## ScPd2Cu (I4/mmm)
MACE-MPA-0 (machine-learned potential) results
enthalpy of formation: -0.68 eV/atom

## antifluorite magnesium methanide, Co(Mg), 1 out of 32
AM05 results
M_tot per cell: 3 μB
largest local magnetic moment (spin contribution): 1.912 μB

## Ir1 Se4 Sn1 (C2/m)
optB86b-vdW results
DOS within ~0.2 eV of E_F: 0.649 states/eV per atom

## Al1 As1 Ga2 In1 P3 (Pm)
r2SCAN meta-GGA results
average electron effective mass: 0.12 m_0

## Ag4 Mg1 Pd4 (I4/mmm)
BEEF-vdW results
enthalpy of formation: -0.20 eV/atom

## NiAs-type AlP (P63/mmc), neutral P vacancy, 48-atom cell, P-rich
MACE-MPA-0 (machine-learned potential) results
E_f: 0.95 eV

## Ga2NP (Cm), (010) surface, 5.3 Å film
HSE06 hybrid DFT results
electron affinity: 3.92 eV

## Cu1 In1 Y4 (P21/m), (010) surface, 10.4 Å slab
N12 results
DOS within ~0.2 eV of E_F: 1.324 states/eV per atom

## Hf1 Mo1 Sb1 (I4/mmm), neutral Hf(Mo), simulation box of 30 atoms
optB88-vdW results
DOS within ~0.4 eV of E_F: 0.402 states/eV per atom

## Hf4 N5 Ti1 (I4/m), (110) surface, 5.0 Å slab
HSE06 hybrid DFT results
WF: 2.65 eV

## C5 Hf1 Nb1 Ti3 (R3m), W(Ti) (site 3 of 3), 1 out of 12
r2SCAN+SOC results
remark: doubtful: it includes the strain energy of another functional's geometry
substitution energy: 1.85 eV

## Sn2 Ta1 (P6422), (0001) surface, 7.4 Å slab
r2SCAN meta-GGA results
surface formation energy: 1.35 J/m^2

## Pb7 S2 Se3 Te2 (P-1), Bi(Se) (site 1 of 2), 1 out of 6
HSE06 hybrid DFT results
substitution energy: 2.24 eV

## Au1 Hf2 Pt1 (P21/m)
PET-OMAD-S (machine-learned potential) results
enthalpy of formation: -0.84 eV/atom

## Fe1 Ge1 Sc1 Si1 Zr1 (Cm)
MS0 results
DOS within ~0.4 eV of E_F: 0.608 states/eV per atom

## MgSn5 (P-62m), (10-10) surface, 19.7 Å film
HSE06 hybrid DFT results
WF: 4.09 eV